AuCu₂Sn₄ intermetallic [C2/m] by PET-OMAD-S (machine-learned potential) → shear modulus (Hill average) 22.43 GPa, Young's modulus (Hill average) 61.28 GPa, Poisson's ratio (Hill average) 0.366, longitudinal speed of sound in a polycrystal 3.385 km/s, transverse speed of sound in a polycrystal 1.555 km/s, elastic Debye temperature 190.8 K
HfCr3C2N2 [C2/m] by PET-OMat-S (machine-learned potential) → shear modulus (Hill average) 127.9 GPa, Young's modulus (Hill average) 319.4 GPa, Poisson's ratio (Hill average) 0.249, longitudinal speed of sound in a polycrystal 6.738 km/s, transverse speed of sound in a polycrystal 3.897 km/s, elastic Debye temperature 607.5 K
barium ruthenium oxide (Ba₂Ru₃O₈) [C2/m] by MACE-MPA-0 (machine-learned potential) → shear modulus (Hill average) 26.01 GPa, Young's modulus (Hill average) 71.88 GPa, Poisson's ratio (Hill average) 0.382, longitudinal speed of sound in a polycrystal 4.827 km/s, transverse speed of sound in a polycrystal 2.110 km/s, elastic Debye temperature 284.9 K
Cd₃HfRh₈ intermetallic [P3m1] by MACE-MPA-0 (machine-learned potential) → shear modulus (Hill average) 36.41 GPa, Young's modulus (Hill average) 101.2 GPa, elastic constant C11 215.6 GPa, elastic constant C12 121.5 GPa, elastic constant C13 111.5 GPa, elastic constant C33 258.1 GPa
Sr₂CN₂H₂ [P3̄m1] by PET-MAD-S 1.6 (machine-learned potential) → shear modulus (Hill average) 19.16 GPa, Young's modulus (Hill average) 50.69 GPa, elastic constant C11 80.58 GPa, elastic constant C12 23.57 GPa, elastic constant C13 30.53 GPa, elastic constant C33 104.4 GPa
Rn [Fm-3m], started as R-3m by LDA → shear modulus (Hill average) 3.27 GPa, Young's modulus (Hill average) 8.43 GPa, elastic constant C11 9.31 GPa, elastic constant C12 5.36 GPa, elastic constant C44 4.59 GPa
lithium barium chromium oxide (Li₂BaCrO₄) [I4̄2m], keeping the Li₂SrCrO₄ lattice by HSE06 → shear modulus (Hill average) 34.44 GPa, Young's modulus (Hill average) 94.77 GPa, elastic constant C11 192.9 GPa, elastic constant C12 100.7 GPa, elastic constant C13 90.29 GPa, elastic constant C33 197.6 GPa
Cs2BaCd2Te4 [C2/m] by SevenNet-0 (machine-learned potential) → shear modulus (Hill average) 5.41 GPa, Young's modulus (Hill average) 14.40 GPa, Poisson's ratio (Hill average) 0.331, longitudinal speed of sound in a polycrystal 2.118 km/s, transverse speed of sound in a polycrystal 1.066 km/s, elastic Debye temperature 100.7 K